Calculated properties

The recoil ejection of SiH from the surface of Si0.5Ge0.5(100) (2×1), H-capped on every dimer atom, with 3.3 nm⁻² of extra O added (15.58 eV kick of the SiH group as a whole away from the surface along its normal, attached through 1 Si-Ge and 2 Si-O bonds, Si 1.36 Å below the topmost atom, 1.22 nm² cell at 0 K, one trajectory) was studied in r2SCAN molecular dynamics, where its magnetisation integrated within the SiH group's atomic spheres at t = 5.35 fs equals 0.00 Bohr magnetons, its magnetisation integrated within the SiH group's atomic spheres at t = 11.46 fs equals 0.00 Bohr magnetons, its magnetisation integrated within the SiH group's atomic spheres at t = 17.97 fs equals 0.00 Bohr magnetons, its magnetisation integrated within the SiH group's atomic spheres at t = 26.84 fs equals 0.01 Bohr magnetons, its magnetisation integrated within the SiH group's atomic spheres at t = 37.93 fs equals 0.01 Bohr magnetons and its magnetisation integrated within the SiH group's atomic spheres at t = 49.78 fs equals 0.14 Bohr magnetons.